Calculated properties

[r2SCAN+rVV10] Cl₈Na₂ReTl [#10]: electron mass (along [101]) = 0.17 m_e, electron mass (along b) = 1.4 m_e